Simulation summary

crystal, space group, theory, Drude plasma energy ħΩ_p [eV], square root of the mean-square Fermi velocity [×10⁵ m/s], ρλ [×10⁻¹⁶ Ω m²], lowest Drude plasma frequency [eV], maximum plasma frequency [eV], product of bulk resistivity and mean free path (ρ_0λ) along the optimal axis [×10⁻¹⁶ Ω m²]
TiPd6Au2, C2/m, DFT (r2SCAN), 3.52, 4.29, 18.5, 2.91, 4.31, 13.5
CaPd2Si3, C2/m, DFT (r2SCAN), 3.86, 5.64, 20.1, 2.26, 5.37, 11.1